Simulation summary

In impurity at the Σ9 (114)[1-10] symmetric tilt grain boundary in face-centered cubic Cu, 1 solute atom per 1.08 nm²
functional: DFT-r2SCAN
remark: this method missed its lab check
segregation energy at the preferred site with respect to the substitutional position in bulk Cu (negative = exothermic): -0.62 eV